When the point defect V_Zn in rhombohedral ordered Ba1.5Sr0.5ZnWO6 (R3m) (Wyckoff position 3a (0, 0, 0.63)) is calculated with r²SCAN with HSE06 band edges, the number of unpaired electrons in the +4 charge state is 0.00, the number of unpaired electrons in the +3 charge state is 1 and the number of unpaired electrons in the -2 charge state is 0.00.